Simulation summary

crystal & space group & method & result \\
\hline
BaSeCl & C2/m & sX-LDA & calculated energy band gap 2.5 eV \\
BeMg2Se2Te & P3m1 & MACE-MPA-0 (machine-learned potential) & compression modulus 54 GPa \\